Computed values

Q: What does PBEsol give for Ag₂In₃Sn intermetallic (Fmm2) (remark: doubtful: the k-mesh, or the interpolation on it, may be too coarse)?
A: The highest Gamma-point phonon wavenumber of the calculated cell is 178.1 cm^-1.

Q: What does rVV10 give for vanadium tin tantalum sulfide (VSnTaS₆) (P3m1)?
A: The magnetic moment per atom is 0.1 Bohr magnetons per atom.

Q: What does LDA give for Be₂Cd₂S₃Se (R3m) (-1% uniaxial deformation along [11̄00])?
A: The computed band gap is 1.4 eV.

Task: estimate the PBEsol result for CsBr (P63/mmc).
Answer: static dielectric constant 6
Experimentally, CsBr (CsCl structure, Pm-3m) has a static permittivity of 6.68 (300 K).

Task: estimate the HSE06 result for magnesium gallium bismuth oxide (Mg₂GaBiO₆) (R3).
Answer: computed band gap 2.9 eV

Task: estimate the LDA result for pyrite-type N₂Si (+2% uniaxial deformation along [111]).
Answer: mean atomic volume 7 A^3/atom

Task: estimate the LDA result for calcium lithium zinc phosphide (Ca₃Li₂Zn₂P₄) (P3̄m1).
Answer: computed band gap 0.5 eV

Q: What does PBEsol give for HfAgNiAl intermetallic (P6₃mc) (same cell size and shape as HfPdNiAl)?
A: The electrical resistivity at 300 K is 33 μΩ-cm.